At the PBE0-D3(BJ)/SMD//B3LYP-D4 level, the reaction of the F⁻ anion with Si(OH)₃–SnH₃ (model compound for SiGeSn) that cleaves the Si–Sn linkage in water (3 added explicit waters, c(etchant) = 1 mol/L, along the associative path) (remark: this method missed its lab check; in ωB97M-V/SMD it lies below a neighboring minimum, so is no barrier from that side) shows a Gibbs free energy of TS2 (Si–Sn bond cleavage) relative to the separated reactants at 25 °C of 18.1 kJ mol⁻¹.
According to B2GP-PLYP-D3(BJ)//ωB97X-D3(BJ), the reaction CF₃Cl(g) + e⁻ → CF₂Cl(g) + F⁻(g) (remark: not checked against measurements) has a thermodynamic threshold energy at 0 K of 1.77 eV.
At the r2SCAN+rVV10//rev-vdW-DF2 level, CH3CH2CH2CH3 adsorbed on N/Ti-terminated TiN(100) (remark: the same calculation in rev-vdW-DF2 missed its lab check on binding energies) shows a G_ads (harmonic), 10 Pa, 200 °C of 0.60 eV, a G_ads (harmonic), 10 Pa, 300 °C of 0.83 eV and a G_ads (harmonic), 10 Pa, 400 °C of 1.05 eV.
According to ωB97M-V//ωB97X-D3(BJ), gaseous CoCl2(NCMe)⁺ (cation of: (acetonitrile)dichlorocobalt) has a 2S+1 (ground state) of 5.